At the r²SCAN with semicore states level, an In atom (bonded to 4 O at 2.05 to 2.07 Å) in low-density amorphous structure of InGaZnO4 at 4.75 grams per cubic centimetre (pristine, quenched model 2) (remark: such values missed their lab check, which had only other elements; a learned potential made the glass) shows a C_Q(¹¹⁵In) of 136 MHz.